DFT results

Mg2KAlTe4 (I-42m) / rSCAN / electron band mass 0.21 m_e
Sr4Zr3SnO12 (P4/mmm), at 2 GPa / DFT (r2SCAN) / electron band mass 0.57 m_e
matlockite-type bismuth oxybromide, biaxial ε∥ = -1.5%, (001) plane / rev-vdW-DF2 / electron band mass 0.39 m_e
tetragonal Cs3Na2Cl3IBr (I-4m2) / DFT-PBEsol / electron band mass 0.41 m_e
triclinic Ba2Au4Sn2SeS5Te2 (P1), fixed Ba2Ag4Sn2SeS5Te2 cell / vdW-DF / electron band mass 0.38 m_e
rhombohedral cadmium metastannate (CdSnO3) (R32) / DFT (r2SCAN) / electron band mass 0.19 m_e
orthorhombic strontium zirconate (Pnma), biaxial ε∥ = +1%, (100) plane / GLLB-SC / electron band mass 0.78 m_e
CaSeO4 (I41/a) / DFT-PBEsol / electron band mass 0.54 m_e